Simulation summary

At the r²SCAN level, As1 Ba1 Ni2 P1 (space group P4/nmm) shows a ρ_calc of 6.23 g/cm^3, an energy above the convex hull of competing phases of 70 meV/atom, a cohesion energy of 4.33 eV atom⁻¹ and a Fermi-level density of states of 0.69 per eV per atom.
At the GGA-PBE level, Li2BeSi (space group P63/mmc) shows a ρ_calc of 1.53 g/cm^3, an energy above the convex hull of competing phases of -7 meV/atom, a cohesion energy of 3.08 eV atom⁻¹ and a Fermi-level density of states of 0.10 per eV per atom.
According to r²SCAN, TeO3 (space group R-3c) has a ρ_calc of 6.32 g/cm^3, an energy above the convex hull of competing phases of -52 meV/atom and a cohesion energy of 3.63 eV atom⁻¹. Experimentally, it has a density of 5.1 g/cm³.
According to optB86b-vdW, Cu2WSe4 (space group I-42m) has a ρ_calc of 6.31 g/cm^3 and an energy above the convex hull of competing phases of 23 meV/atom.
According to r²SCAN, Os1 Zr3 (space group I-42m) has a ρ_calc of 9.26 g/cm^3, an energy above the convex hull of competing phases of 16 meV/atom, a cohesion energy of 6.59 eV atom⁻¹ and a Fermi-level density of states of 1.20 per eV per atom.
According to GGA-PBE, Hg2 U1 Zn2 (space group I4/mmm) has a ρ_calc of 11.57 g/cm^3, a cohesion energy of 1.57 eV atom⁻¹ and a Fermi-level density of states of 0.89 per eV per atom.
At the r²SCAN level, Ca1 Ge2 Ni1 (space group Cmcm) shows a ρ_calc of 5.56 g/cm^3, an energy above the convex hull of competing phases of -11 meV/atom, a cohesion energy of 4.19 eV atom⁻¹ and a Fermi-level density of states of 0.42 per eV per atom.
At the r2SCAN+rVV10 level, Nb12 Re5 S2 (space group I4/mmm) shows a ρ_calc of 11.09 g/cm^3, a cohesion energy of 7.14 eV atom⁻¹ and a Fermi-level density of states of 0.38 per eV per atom.
According to r2SCAN+rVV10, Bi3 Cl4 Eu1 O4 (space group Pmm2) has a ρ_calc of 7.43 g/cm^3, an energy above the convex hull of competing phases of -8 meV/atom and a cohesion energy of 4.11 eV atom⁻¹.
At the r²SCAN level, As2 Cd2 Sr1 (space group P-3m1) shows a ρ_calc of 5.93 g/cm^3, an energy above the convex hull of competing phases of -92 meV/atom and a cohesion energy of 2.72 eV atom⁻¹.
According to GGA-PBE, Mn3 Na1 O6 (space group P1) has a ρ_calc of 4.16 g/cm^3, an energy above the convex hull of competing phases of 45 meV/atom and a cohesion energy of 4.86 eV atom⁻¹.
According to r2SCAN+U, Fe1 Ge2 O8 Sb1 (space group Pm) has a ρ_calc of 6.08 g/cm^3 and an energy above the convex hull of competing phases of 52 meV/atom.
According to r²SCAN, LiCuAl2Se4 (space group I-4) has a ρ_calc of 4.11 g/cm^3, an energy above the convex hull of competing phases of 6 meV/atom and a cohesion energy of 3.85 eV atom⁻¹.
At the r2SCAN+D4 level, (SCl3)(SO3Cl) (space group P-1) shows a ρ_calc of 2.25 g/cm^3 and an energy above the convex hull of competing phases of 66 meV/atom.
At the r2SCAN+rVV10 level, gadolinium dichloride (GdCl2) (space group R3m) shows a ρ_calc of 4.86 g/cm^3, an energy above the convex hull of competing phases of -15 meV/atom and a cohesion energy of 4.73 eV atom⁻¹.
According to r2SCAN+U, Ir1 Mn2 O6 Ti1 (space group R3) has a ρ_calc of 6.76 g/cm^3, an energy above the convex hull of competing phases of 96 meV/atom and a Fermi-level density of states of 0.31 per eV per atom.